Simulation summary

1. Co₅MoTi₆ (Cmmm, No. 65): HISS calculated band-gap energy 0.00 eV
2. Pb₂O₃(001) slab (P2₁/c, No. 14), 7.2 Å film: PBEsol surface energy per unit area 0.73 J/m2
3. Al2C (P63/mmc), neutral Al-on-C antisite, 54-atom cell: SCAN+rVV10 electronic DOS in a window of about ±0.4 eV centered on the Fermi energy 0.154 states/eV per atom
4. Nb₉TaC₅ (P3m1, No. 156), Si on the C site (site 5 of 5), 20% Si: r2SCAN lattice parameter a 3.151 Å, unit-cell parameter c 25.63 Å, doped-site bond distance d_avg, averaged over the 6 nearest neighbours 2.546 Å, ΔV_atom/V_atom 4.285 %